DFT results

Formula & Space group & Functional & Formation energy [eV/atom] \\
\hline
Al$_{2}$BeSiN$_{4}$ & I$\bar{4}$2m, No. 121 & r²SCAN+rVV10 & -1.52 \\